Simulation summary

| Crystal | Symmetry | System | Method | Calculated band gap [eV] | experimental value |
|---|---|---|---|---|---|
| VTe4 | P4/mcc | - | HSE06 | 0.00 | - |
| zirconium orthogermanate | Cmmm | -2.25% uniaxial strain along [100], other dimensions held | HSE06 | 3.25 | - |
| YLaAg | Cmcm | - | HSE06 | 0.00 | - |
| BiHg2Ba4AsSb2 | Pm | - | r2SCAN | 0.16 | - |
| SnSr3Se4 | Cmmm | - | optB88-vdW | 2.01 | - |
| HfRuIrAl | F-43m | - | SCAN | 0.27 | - |
| ZnAg2O4 | I41/a | - | HISS | 2.70 | - |
| YBa2SbO6 | Fm-3m | on the lattice of Ba2ScSbO6 | HSE06 | 6.44 | - |
| Al4RhCaSi2 | P4/mmm | on the lattice of SrRhAl4Si2 | HSE06 | 0.00 | - |
| InAuNi | Imma | +3% uniaxial strain along [010], other dimensions held | PBEsol | 0.00 | - |
| ordered Mg0.75Hg0.25Te | P-43m | - | GW (G₀W₀@r2SCAN) | 2.27 | - |
| ordered Sc0.375In0.375Ga0.25N | P2/m | -1.2% biaxial strain in the (010) plane | LDA | 1.28 | - |
| PtTe | P42/mmc | - | mTASK | 0.00 | PtTe (orthorhombic): band gap 0 eV (a metal, no gap) |
| ordered Ta0.75Nb0.25S2 | R-3m | on the lattice of Ta3NbSe8 | vdW-DF-cx | 0.00 | - |
| AuCs4HCl2 | P2/m | +1.5% uniaxial strain along [010] | HSE06 | 3.27 | - |
| MnNa3H6 | R-3 | - | B3PW91 | 2.92 | - |